First-principles data

compound & space group & method & bulk modulus K [GPa] \\
\hline
TiNb2Ni2Ru & I4/mmm & GGA-PBEsol & 214 \\